Relaxed structures from a DFT study of these cases:
- tetrakis(dimethylamido)hafnium adsorbed on a full inhibitor layer of 3-hexyne (bound by hexyne + H* → C6H11*; 2.7 per nm²) on amorphous MoO3 with 4.1 OH per nm² (a model of molybdenum's native oxide)
- the reaction O-[C6H11]* + Hf(NMe2)4 → O-Hf(NMe2)3* + [C6H11]NMe2 (Hf(NMe2)4 = tetrakis(dimethylamido)hafnium) at a full inhibitor layer of 3-hexyne (bound by hexyne + H* → C6H11*; 2.7 per nm²) on amorphous MoO3 with 4.1 OH per nm² (a model of molybdenum's native oxide)
- the reaction Hf(NMe2)4 → Hf(NMe2)3* + NMe2* (Hf(NMe2)4 = tetrakis(dimethylamido)hafnium) at a full inhibitor layer of 3-hexyne (bound by hexyne + H* → C6H11*; 2.7 per nm²) on amorphous MoO3 with 4.1 OH per nm² (a model of molybdenum's native oxide)
- the reaction O-H* + Hf(NMe2)4 → O-Hf(NMe2)3* + HNMe2 (Hf(NMe2)4 = tetrakis(dimethylamido)hafnium) at a full inhibitor layer of 3-hexyne (bound by hexyne + H* → C6H11*; 2.7 per nm²) on amorphous MoO3 with 4.1 OH per nm² (a model of molybdenum's native oxide)
- tetrakis(dimethylamido)hafnium adsorbed on a full inhibitor layer of 3-hexyne (bound by hexyne + H* → C6H11*; 2.7 per nm²), less one molecule per cell, on amorphous MoO3 with 4.1 OH per nm² (a model of molybdenum's native oxide)
- the reaction O-H* + Hf(NMe2)4 → O-Hf(NMe2)3* + HNMe2 (Hf(NMe2)4 = tetrakis(dimethylamido)hafnium) at a full inhibitor layer of 3-hexyne (bound by hexyne + H* → C6H11*; 2.7 per nm²), less one molecule per cell, on amorphous MoO3 with 4.1 OH per nm² (a model of molybdenum's native oxide)
- the reaction Hf(NMe2)4 → Hf(NMe2)3* + NMe2* (Hf(NMe2)4 = tetrakis(dimethylamido)hafnium) at a full inhibitor layer of 3-hexyne (bound by hexyne + H* → C6H11*; 2.7 per nm²), less one molecule per cell, on amorphous MoO3 with 4.1 OH per nm² (a model of molybdenum's native oxide)
- the reaction O-[C6H11]* + Hf(NMe2)4 → O-Hf(NMe2)3* + [C6H11]NMe2 (Hf(NMe2)4 = tetrakis(dimethylamido)hafnium) at a full inhibitor layer of 3-hexyne (bound by hexyne + H* → C6H11*; 2.7 per nm²), less one molecule per cell, on amorphous MoO3 with 4.1 OH per nm² (a model of molybdenum's native oxide)

They can include metastable forms and reference structures, such as a clean host or a free molecule. Learned potentials proposed many of the starting structures, and made any amorphous part.

A slab (C24H46Mo24O75), relaxed in r2SCAN+rVV10 with the first 43 atoms held:
169
Lattice="13 0 0 -6.5 11.2583 0 0 0 30" pbc="T T F"
O -2.151 4.494 6
O -0.95 9.185 7.229
O 8.567 1.091 7.396
Mo -2.117 4.834 7.626
O -1.539 6.527 7.747
O 6.435 5.624 7.984
O 9.152 5.327 8.115
O -0.499 4.087 8.322
O 10.257 3.019 8.43
O 5.813 8.746 8.506
O 2.169 2.164 8.592
O 3.189 4.625 8.637
Mo -1.074 8.255 8.609
O 0.763 7.199 8.722
Mo 8.963 1.84 8.828
O 2.924 8.847 8.979
O 7.749 3.328 9.081
Mo 7.602 5.463 9.164
O -2.623 8.65 9.317
O 4.824 2.537 9.488
Mo 2.947 3.269 9.6
O 0.022 9.267 9.84
O 9.829 0.616 9.915
O -0.38 1.605 9.937
O 7.693 7.056 9.885
Mo 1.635 8.255 9.87
Mo -0.291 3.282 9.985
O -5.095 9.765 10.029
O 7.378 1.193 10.089
Mo 6.277 8.704 10.109
O -2.503 11.09 10.23
Mo 6.331 2.698 10.397
O 1.331 3.843 10.587
O 6.424 4.612 10.554
O -1.199 6.78 10.633
O 5.244 7.024 10.683
O 5.21 9.742 10.908
Mo -3.538 9.984 10.949
O 9.081 5.018 10.977
O -1.529 3.874 11.064
O 2.178 7.141 11.236
O 3.85 4.557 11.278
O 2.118 9.838 11.312
O 3.042 2.055 11.476
Mo 9.027 0.255 11.622
O 9.065 2.449 11.725
Mo 4.897 5.767 11.891
O -2.718 8.587 11.971
O 5.971 2.431 12.055
Mo 9.644 4.048 12.308
Mo -1.506 7.234 12.25
O 7.156 8.29 12.398
O -4.086 10.891 12.362
O 10.319 0.195 12.674
O 7.529 0.501 12.838
O 0.158 7.756 12.762
O -2.145 5.761 12.946
Mo 2.735 1.679 13.145
O 0.859 2.044 13.062
O 6.099 5.095 13.055
O 3.918 6.702 13.084
Mo 1.973 7.134 13.209
O 11.09 3.148 13.51
O 4.565 0.711 13.611
O 8.556 4.41 13.615
O 3.321 3.044 13.931
O 1.499 5.669 13.89
Mo 6.281 1.155 13.979
Mo 7.085 8.385 14.126
Mo -0.516 2.359 14.289
O -1.872 8.014 14.382
O 2.22 8.307 14.438
O 6.559 2.825 14.653
O 5.729 9.409 14.651
O 6.886 6.76 14.792
O -4.387 8.958 14.841
Mo 6.632 4.74 14.928
O 2.17 0.694 14.959
O 12.005 0.827 14.987
H 2.831 9.708 15.028
H -2.24 10.688 14.966
O 6.587 0.194 15.327
O 3.288 10.512 15.4
O 0.105 3.343 15.513
O 5.138 4.881 15.665
O -2.459 10.31 15.841
Mo -2.589 8.237 15.92
H 2.507 5.852 16.061
O -3.424 6.684 16.217
Mo 4.917 10.441 16.245
O 7.755 4.8 16.282
H 0.01 5.881 16.422
O 10.381 3.766 16.455
Mo -4.332 11 16.465
O -6.06 10.618 16.704
C 0.701 6.609 16.839
C 2.103 6.146 17.034
O -1.123 8.05 16.963
H 0.965 9.787 17.023
H 5.571 1.464 17.122
H 7.943 2.294 17.137
C 0.216 7.813 17.169
O 4.757 9.04 17.165
Mo 9.604 4.964 17.352
H 2.743 6.946 17.411
H 6.953 8.032 17.366
O -3.787 9.174 17.408
O 11.184 0.487 17.532
H 5.604 3.184 17.543
H 1.529 4.125 17.561
O 2.567 0.825 17.686
H -0.789 2.734 17.828
C 0.905 8.991 17.775
C 5.901 2.186 17.868
H 3.186 4.542 18.009
C 2.164 4.923 17.952
H 5.114 6.5 18.019
H 1.928 8.698 18.014
C 7.417 2.093 18.073
O -2.2 5.704 18.31
C 7.428 7.94 18.338
H 7.685 1.07 18.355
H 6.383 5.334 18.39
C -4.371 8.508 18.488
C 11.632 0.952 18.723
O 8.652 4.108 18.721
H 5.362 1.971 18.791
C -0.852 2.192 18.767
C 5.761 6.123 18.813
H -0.789 9.936 18.756
H 1.826 5.17 18.961
C 0.184 9.516 19.017
C 7.912 3.043 19.13
H 3.129 10.365 19.151
C 6.616 7.249 19.388
H -2.504 8.185 19.408
H 1.785 2.641 19.462
H 0.772 10.302 19.493
H 5.131 5.676 19.584
H 5.598 10.353 19.599
H -3.042 10.658 19.639
C -3.502 8.528 19.701
H 0.029 8.72 19.749
C 4.989 11.233 19.843
H -0.367 3.927 19.863
H 5.946 7.988 19.85
C -0.317 2.844 20
C 3.537 10.808 20.06
H 7.253 6.871 20.192
H 9.419 0.411 20.324
C 1.129 2.43 20.305
C -3.41 9.913 20.345
H 6.638 1.077 20.401
C 7.663 2.952 20.446
H -3.882 7.801 20.421
H 1.193 1.358 20.501
H -4.391 10.244 20.692
H 11.906 0.409 20.752
H -0.951 2.606 20.86
H 4.917 2.837 20.929
H 3.459 10.067 20.857
C 6.862 1.88 21.106
H 8.059 3.741 21.08
H 1.504 2.964 21.181
H -2.734 9.892 21.202
C 5.557 2.415 21.706
H 7.456 1.429 21.91
H 5.004 1.622 22.213
H 5.759 3.205 22.433

A slab (C32H70HfMo24N4O75), relaxed in r2SCAN+rVV10 with the first 43 atoms held:
206
Lattice="13 0 0 -6.5 11.2583 0 0 0 32.5" pbc="T T F"
O -2.151 4.494 6
O -0.95 9.185 7.229
O 8.567 1.091 7.396
Mo -2.117 4.834 7.626
O -1.539 6.527 7.747
O 6.435 5.624 7.984
O 9.152 5.327 8.115
O -0.499 4.087 8.322
O 10.257 3.019 8.43
O 5.813 8.746 8.506
O 2.169 2.164 8.592
O 3.189 4.625 8.637
Mo -1.074 8.255 8.609
O 0.763 7.199 8.722
Mo 8.963 1.84 8.828
O 2.924 8.847 8.979
O 7.749 3.328 9.081
Mo 7.602 5.463 9.164
O -2.623 8.65 9.317
O 4.824 2.537 9.488
Mo 2.947 3.269 9.6
O 0.022 9.267 9.84
O 9.829 0.616 9.915
O -0.38 1.605 9.937
O 7.693 7.056 9.885
Mo 1.635 8.255 9.87
Mo -0.291 3.282 9.985
O -5.095 9.765 10.029
O 7.378 1.193 10.089
Mo 6.277 8.704 10.109
O -2.503 11.09 10.23
Mo 6.331 2.698 10.397
O 1.331 3.843 10.587
O 6.424 4.612 10.554
O -1.199 6.78 10.633
O 5.244 7.024 10.683
O 5.21 9.742 10.908
Mo -3.538 9.984 10.949
O 9.081 5.018 10.977
O -1.529 3.874 11.064
O 2.178 7.141 11.236
O 3.85 4.557 11.278
O 2.118 9.838 11.312
O 3.005 2.05 11.428
Mo 9.014 0.259 11.63
O 9.069 2.451 11.681
Mo 4.911 5.754 11.889
O 6.015 2.468 12.062
O -2.629 8.669 12.09
Mo -1.509 7.241 12.234
Mo 9.652 4.029 12.287
O 7.314 8.288 12.294
O -4.109 10.898 12.326
O 10.339 0.216 12.641
O 7.571 0.537 12.918
O 0.099 7.706 12.897
O -2.231 5.852 13.009
Mo 2.744 1.698 13.113
O 0.827 1.894 13.086
O 6.079 5.09 13.095
O 3.923 6.692 13.082
Mo 1.988 7.075 13.23
O 4.571 0.841 13.452
O 11.071 3.17 13.485
O 8.55 4.361 13.595
O 3.227 3.133 13.839
O 1.529 5.598 13.885
Mo 6.245 1.19 13.991
Mo 7.2 8.407 14.024
Mo -0.561 2.31 14.259
O 5.766 9.385 14.437
O 2.2 8.222 14.482
O 6.539 2.837 14.687
O 7.19 6.738 14.745
O -4.411 9.189 14.709
O 2.395 0.662 14.934
Mo 6.804 4.804 14.916
H 2.805 9.646 14.988
O 11.861 0.873 15.072
O 6.337 0.159 15.343
O 3.305 10.458 15.272
O 0.11 3.315 15.429
O 5.397 5.028 15.787
H -1.641 10.329 15.861
H 2.909 4.41 16.012
Mo 4.933 10.239 16.111
O 8.032 4.655 16.27
O -0.921 7.894 16.313
O -2.412 9.996 16.36
Mo -4.315 10.887 16.364
O -6.088 10.609 16.472
H 3.714 2.966 16.628
O -3.268 6.549 16.745
O 4.727 8.698 16.734
H 1.979 3.176 16.849
C 2.934 3.7 16.837
O -2.153 4.033 16.901
H 7.409 7.089 17.133
Mo -2.395 8.068 17.126
H 2.026 8.383 17.105
H -0.166 1.746 17.183
H 5.863 2.485 17.38
O -4.203 9.109 17.513
O 2.488 0.684 17.643
Mo 9.479 4.701 17.588
H 1.448 5.593 17.575
O 4.592 11.231 17.646
H 5.316 0.834 17.687
H 7.821 0.962 17.76
H 0.927 9.529 17.868
C 7.105 7.588 18.048
C 5.819 1.693 18.131
H 6.487 4.903 18.123
C 1.707 8.789 18.065
C -0.63 1.862 18.151
C 3.18 4.41 18.16
H 4.201 4.801 18.183
H 5.102 6.917 18.216
O 8.719 3.16 18.363
H 0.294 3.739 18.376
C 2.205 5.527 18.352
H 0.335 7.201 18.417
C 7.774 8.702 18.357
C 11.428 0.971 18.496
H 2.563 9.305 18.508
C 7.225 1.318 18.605
C 6.023 6.902 18.807
O -2.028 7.873 18.831
H 5.206 2.053 18.961
C -0.132 2.966 19.017
H 3.131 3.664 18.965
C 1.166 7.663 18.95
H -5.958 10.558 19.028
C 6.439 5.454 19.064
C 7.926 2.493 19.224
O -3.073 5.477 19.154
C 2.158 6.565 19.237
H 7.165 0.498 19.325
H 9.622 0.715 19.544
H 1.734 1.958 19.484
H 7.418 5.411 19.542
C -5.497 9.665 19.469
H -0.955 3.44 19.558
H -3.522 10.548 19.615
H 5.744 4.92 19.708
H 5.795 7.418 19.744
C 10.67 0.906 19.783
H -0.953 9.666 19.796
H 0.756 8.058 19.882
C 0.934 2.485 20.007
H 6.75 9.233 20.127
H 4.661 10.106 20.225
H 10.709 1.882 20.269
N 2.961 6.732 20.348
C -4.272 10.101 20.266
C 7.831 2.892 20.505
H 1.365 3.33 20.548
H 3.492 4.713 20.51
H 2.698 8.812 20.502
H 7.8 7.347 20.601
H 0.506 1.794 20.738
Hf -2.312 6.741 20.704
C 4.658 11.072 20.732
H 8.355 3.802 20.79
H -3.802 9.273 20.803
C -0.919 9.688 20.884
H -4.557 10.854 21.005
H 12.172 0.01 21.084
C 3.573 5.64 21.065
C 2.98 7.959 21.108
H 6.758 1.194 21.24
H 5.116 3.065 21.235
H 0.123 9.89 21.19
H -1.517 10.55 21.225
H 4.628 5.852 21.257
H 10.461 3.912 21.539
H 3.996 8.126 21.479
N -1.401 8.453 21.455
C 7.071 2.185 21.576
C 7.818 7.044 21.648
H 4 10.999 21.601
H -0.873 3.328 21.697
N -1.085 5.436 21.651
H 7.031 6.285 21.782
H 0.945 4.944 21.914
C 5.839 2.967 22.047
C -1.572 4.115 22.006
H 3.082 5.507 22.039
N 9.118 6.53 22.004
H 0.563 6.675 21.975
H 2.316 7.911 21.984
C 0.206 5.683 22.248
H 7.539 7.921 22.256
H 7.733 2.029 22.437
H 6.115 3.972 22.374
H 5.35 2.46 22.881
C -1.373 8.564 22.903
H -1.7 4.017 23.095
H 0.16 5.619 23.348
H -0.359 8.801 23.264
H -2.038 9.366 23.262
C 9.13 6.091 23.38
H -1.681 7.634 23.383
H 8.416 5.268 23.542
H -2.882 5.74 23.674
H 8.841 6.905 24.063

A slab (C32H70HfMo24N4O75), relaxed in r2SCAN+rVV10 with the first 43 atoms held:
206
Lattice="13 0 0 -6.5 11.2583 0 0 0 32.5" pbc="T T F"
O -2.151 4.494 6
O -0.95 9.185 7.229
O 8.567 1.091 7.396
Mo -2.117 4.834 7.626
O -1.539 6.527 7.747
O 6.435 5.624 7.984
O 9.152 5.327 8.115
O -0.499 4.087 8.322
O 10.257 3.019 8.43
O 5.813 8.746 8.506
O 2.169 2.164 8.592
O 3.189 4.625 8.637
Mo -1.074 8.255 8.609
O 0.763 7.199 8.722
Mo 8.963 1.84 8.828
O 2.924 8.847 8.979
O 7.749 3.328 9.081
Mo 7.602 5.463 9.164
O -2.623 8.65 9.317
O 4.824 2.537 9.488
Mo 2.947 3.269 9.6
O 0.022 9.267 9.84
O 9.829 0.616 9.915
O -0.38 1.605 9.937
O 7.693 7.056 9.885
Mo 1.635 8.255 9.87
Mo -0.291 3.282 9.985
O -5.095 9.765 10.029
O 7.378 1.193 10.089
Mo 6.277 8.704 10.109
O -2.503 11.09 10.23
Mo 6.331 2.698 10.397
O 1.331 3.843 10.587
O 6.424 4.612 10.554
O -1.199 6.78 10.633
O 5.244 7.024 10.683
O 5.21 9.742 10.908
Mo -3.538 9.984 10.949
O 9.081 5.018 10.977
O -1.529 3.874 11.064
O 2.178 7.141 11.236
O 3.85 4.557 11.278
O 2.118 9.838 11.312
O 3.005 2.049 11.426
Mo 9.014 0.259 11.63
O 9.073 2.452 11.68
Mo 4.91 5.756 11.891
O 6.016 2.462 12.061
O -2.627 8.669 12.09
Mo -1.509 7.241 12.234
Mo 9.654 4.029 12.285
O 7.33 8.289 12.298
O -4.108 10.898 12.327
O 10.342 0.217 12.64
O 7.579 0.537 12.919
O 0.1 7.707 12.894
O -2.23 5.851 13.01
Mo 2.753 1.698 13.11
O 0.828 1.883 13.087
O 6.079 5.103 13.089
O 3.918 6.697 13.086
Mo 1.992 7.085 13.228
O 4.56 0.85 13.461
O 11.076 3.166 13.485
O 8.549 4.357 13.595
O 3.212 3.143 13.835
O 1.53 5.616 13.903
Mo 6.248 1.181 13.998
Mo 7.22 8.406 14.028
Mo -0.556 2.306 14.257
O 5.777 9.382 14.448
O 2.199 8.248 14.47
O 6.549 2.805 14.7
O -4.394 9.197 14.714
O 7.221 6.751 14.759
O 2.39 0.672 14.95
Mo 6.816 4.81 14.909
H 2.809 9.655 14.963
O 11.87 0.871 15.078
O 6.327 0.127 15.339
O 3.316 10.459 15.266
O 0.119 3.315 15.424
O 5.423 5.019 15.807
H -1.639 10.339 15.856
H 2.941 4.393 15.963
Mo 4.942 10.235 16.102
O 8.079 4.622 16.292
O -0.909 7.9 16.291
O -2.407 10.003 16.362
Mo -4.307 10.887 16.369
O -6.081 10.6 16.483
H 3.735 2.97 16.632
O -3.245 6.553 16.734
O 4.721 8.699 16.741
H 1.992 3.169 16.795
C 2.943 3.698 16.8
O -2.14 4.036 16.918
H 2.059 8.396 16.984
H 7.432 7.07 17.132
Mo -2.385 8.065 17.11
H -0.155 1.739 17.17
H 5.901 2.501 17.379
H 1.451 5.625 17.461
O -4.193 9.103 17.522
Mo 9.467 4.679 17.583
O 4.598 11.23 17.643
O 2.495 0.681 17.655
H 5.334 0.854 17.667
H 0.938 9.551 17.695
H 7.837 0.967 17.784
C 1.711 8.816 17.927
C 7.12 7.572 18.042
C 5.835 1.707 18.126
C -0.611 1.854 18.142
C 3.148 4.432 18.116
H 6.494 4.892 18.107
H 4.168 4.824 18.176
H 5.115 6.914 18.186
C 2.179 5.551 18.265
H 0.319 7.241 18.257
O 8.753 3.14 18.42
H 0.328 3.721 18.356
C 7.781 8.69 18.354
H 2.553 9.336 18.392
C 11.446 0.967 18.489
C 7.23 1.32 18.623
C 6.027 6.888 18.791
C 1.13 7.71 18.813
O -2.003 7.87 18.817
H 5.21 2.065 18.948
H 3.065 3.708 18.938
C -0.107 2.958 19.006
H -5.96 10.543 19.024
C 6.43 5.437 19.051
O -3.127 5.51 19.153
C 2.098 6.615 19.157
H 7.151 0.494 19.335
C 7.932 2.485 19.263
H 9.636 0.743 19.536
H 1.753 1.949 19.497
H -0.929 3.447 19.534
H 7.399 5.385 19.546
C -5.503 9.649 19.466
H -3.531 10.535 19.626
H 5.723 4.897 19.678
H 5.796 7.409 19.726
H 0.69 8.117 19.724
C 10.687 0.909 19.777
H -0.98 9.686 19.775
C 0.944 2.473 20.009
H 6.741 9.215 20.119
H 4.645 10.097 20.194
H 10.744 1.878 20.273
N 2.825 6.765 20.29
C -4.283 10.083 20.272
H 2.585 8.854 20.408
C 7.804 2.88 20.541
H 3.38 4.751 20.478
H 1.363 3.312 20.572
H 7.771 7.327 20.603
H 0.505 1.776 20.727
Hf -2.329 6.739 20.674
C 4.65 11.055 20.715
H 8.333 3.78 20.847
H -3.813 9.252 20.807
C -0.926 9.693 20.863
C 3.515 5.697 20.983
C 2.846 8.01 21.035
H -4.571 10.83 21.015
H 4.58 5.924 21.065
H 5.664 11.229 21.079
H 6.661 1.208 21.231
H 5.056 3.101 21.158
H 0.117 9.911 21.155
H -1.53 10.542 21.224
H 10.449 3.899 21.436
H 3.857 8.158 21.42
N -1.379 8.444 21.426
C 6.98 2.192 21.58
N -1.101 5.418 21.615
H 3.984 10.982 21.579
H -0.899 3.31 21.681
C 7.804 7.036 21.652
H 7.031 6.263 21.802
H 2.161 7.967 21.89
C 5.745 2.997 21.999
C -1.609 4.1 21.952
H 0.916 4.913 21.955
H 3.108 5.62 21.997
H 0.532 6.649 22.012
N 9.115 6.551 22.001
H 6.027 4.001 22.33
C 0.166 5.654 22.262
H 7.512 7.914 22.253
H 7.599 2.021 22.47
H 5.214 2.506 22.817
C -1.335 8.545 22.873
H -1.793 4.006 23.033
H -0.319 8.792 23.227
H -2.004 9.338 23.247
H 0.081 5.584 23.36
C 9.149 6.129 23.382
H -1.628 7.61 23.352
H 8.439 5.305 23.564
H -2.858 5.783 23.666
H 8.868 6.949 24.061

A slab (C24H53HfMo24N3O75), relaxed in r2SCAN+rVV10 with the first 43 atoms held:
180
Lattice="13 0 0 -6.5 11.2583 0 0 0 32.5" pbc="T T F"
O -2.151 4.494 6
O -0.95 9.185 7.229
O 8.567 1.091 7.396
Mo -2.117 4.834 7.626
O -1.539 6.527 7.747
O 6.435 5.624 7.984
O 9.152 5.327 8.115
O -0.499 4.087 8.322
O 10.257 3.019 8.43
O 5.813 8.746 8.506
O 2.169 2.164 8.592
O 3.189 4.625 8.637
Mo -1.074 8.255 8.609
O 0.763 7.199 8.722
Mo 8.963 1.84 8.828
O 2.924 8.847 8.979
O 7.749 3.328 9.081
Mo 7.602 5.463 9.164
O -2.623 8.65 9.317
O 4.824 2.537 9.488
Mo 2.947 3.269 9.6
O 0.022 9.267 9.84
O 9.829 0.616 9.915
O -0.38 1.605 9.937
O 7.693 7.056 9.885
Mo 1.635 8.255 9.87
Mo -0.291 3.282 9.985
O -5.095 9.765 10.029
O 7.378 1.193 10.089
Mo 6.277 8.704 10.109
O -2.503 11.09 10.23
Mo 6.331 2.698 10.397
O 1.331 3.843 10.587
O 6.424 4.612 10.554
O -1.199 6.78 10.633
O 5.244 7.024 10.683
O 5.21 9.742 10.908
Mo -3.538 9.984 10.949
O 9.081 5.018 10.977
O -1.529 3.874 11.064
O 2.178 7.141 11.236
O 3.85 4.557 11.278
O 2.118 9.838 11.312
O 2.99 2.059 11.457
Mo 9.016 0.257 11.622
O 9.048 2.449 11.704
Mo 4.905 5.76 11.892
O -2.7 8.596 11.986
O 5.988 2.456 12.059
Mo 9.645 4.037 12.298
Mo -1.502 7.235 12.253
O 7.213 8.252 12.376
O -4.105 10.883 12.351
O 10.307 0.205 12.678
O 0.171 7.738 12.758
O 7.52 0.502 12.859
O -2.155 5.767 12.954
Mo 2.679 1.681 13.127
O 0.778 1.91 13.067
O 6.086 5.084 13.083
O 3.913 6.686 13.081
Mo 1.956 7.056 13.206
O 4.541 0.821 13.485
O 11.067 3.096 13.47
O 8.559 4.397 13.611
O 1.475 5.55 13.777
Mo 6.227 1.171 13.94
O 3.184 3.078 13.914
Mo 7.16 8.364 14.105
Mo -0.59 2.258 14.292
O -1.784 8.022 14.433
O 2.176 8.138 14.527
O 5.815 9.415 14.59
O 6.556 2.812 14.652
O 6.978 6.736 14.808
O -4.331 8.986 14.799
O 2.231 0.668 14.939
Mo 6.688 4.739 14.942
O 11.885 0.784 15.081
H 2.867 9.487 15.086
O 6.38 0.155 15.305
O 3.334 10.294 15.446
O 0.071 3.253 15.482
H -1.608 10.719 15.649
O 5.219 4.88 15.728
Mo -2.533 8.218 15.955
O -2.39 10.25 16.021
O 10.335 3.612 16.145
O -3.39 6.604 16.178
O 7.855 4.711 16.274
H 0.644 5.588 16.282
H 2.338 6.124 16.256
Mo 4.974 10.27 16.273
Mo -4.293 10.983 16.444
O -6.037 10.639 16.688
H 1.915 4.482 16.774
C 1.6 5.533 16.814
O 4.942 8.765 17.021
Mo 9.8 4.875 17.105
O -1.238 7.921 17.1
H 8.424 2.134 17.254
H 1.599 8.653 17.283
H 6.073 1.295 17.362
H 7.496 7.109 17.442
O -3.91 9.113 17.364
H -0.569 2.249 17.642
O 11.087 0.136 17.685
O 2.601 0.813 17.664
H 6.084 3.038 17.664
H 0.89 10.22 17.69
O -1.738 5.499 17.884
C 6.406 2.071 18.053
C 1.409 9.344 18.11
C 7.928 2.01 18.221
N 1.479 6.019 18.177
H 5.448 5.991 18.299
H 3.437 6.765 18.278
C 7.648 7.566 18.417
C -4.566 8.644 18.484
H 2.386 9.685 18.484
H 8.212 1.017 18.578
C -0.891 1.988 18.648
O 9.028 4.153 18.638
Hf -0.249 6.905 18.665
C 11.376 0.87 18.787
H 1.513 3.239 18.821
H 6.753 4.948 18.842
C 2.762 6.091 18.825
H 3.244 5.104 18.859
H 5.899 1.912 19.007
C 6.09 5.754 19.147
H -2.384 10.263 19.092
C 8.434 3.049 19.178
N 0.641 8.706 19.165
H 4.594 9.456 19.484
H -0.799 3.891 19.56
C 6.884 6.979 19.57
H -4.85 10.439 19.561
C -0.418 2.878 19.743
C -4.321 9.486 19.697
C 1.112 2.942 19.79
H 2.672 6.466 19.848
H 9.713 0.25 19.933
C 10.803 0.28 20.038
H 1.538 1.967 20.037
H 5.462 5.383 19.96
H 6.201 7.731 19.981
C -2.845 9.773 19.951
H -0.073 10.508 20.014
H -2.927 6.409 20.117
H -2.292 8.852 20.15
C 0.47 9.587 20.287
C 4.82 10.127 20.314
H 7.567 6.716 20.389
C 8.304 3.038 20.513
H 1.446 3.671 20.531
H 5.902 10.132 20.455
N -0.869 6.457 20.556
H -4.775 8.995 20.56
H 7.412 1.107 20.673
H -0.814 2.566 20.712
H 1.447 9.905 20.69
H -2.723 10.43 20.814
H 11.014 0.942 20.878
C -2.242 6.24 20.952
H 8.671 3.907 21.054
H -0.086 9.095 21.085
H 4.358 9.717 21.214
C 7.653 1.96 21.308
H 5.642 2.785 21.286
H -2.397 5.207 21.3
H 1.071 6.423 21.36
C 0.037 6.24 21.662
H -2.539 6.912 21.772
C 6.384 2.452 22.013
H -0.027 5.208 22.039
H 8.357 1.592 22.066
H -0.187 6.909 22.507
H 5.942 1.659 22.618
H 6.605 3.296 22.671

A molecule (C8H17N), relaxed in r2SCAN+rVV10:
26
C8H17N
H -0.968 -0.455 -1.954
C -2.406 0.996 1.011
C -1.401 1.358 -0.086
C -0.27 0.368 -0.177
C -0.18 -0.489 -1.206
C 0.917 -1.476 -1.434
C 1.332 -1.54 -2.903
H -2.855 0.022 0.81
H -3.206 1.736 1.071
H -1.928 0.943 1.99
H -1.012 2.364 0.1
H -1.906 1.399 -1.053
H 1.773 -1.205 -0.81
H 0.61 -2.482 -1.114
H 1.696 -0.569 -3.244
H 0.486 -1.818 -3.537
H 2.123 -2.274 -3.061
C 0.643 -0.851 1.735
N 0.669 0.325 0.883
C 0.922 1.542 1.622
H 1.609 -0.97 2.233
H -0.134 -0.785 2.515
H 0.45 -1.741 1.141
H 1.831 1.407 2.21
H 0.115 1.82 2.32
H 1.089 2.372 0.937
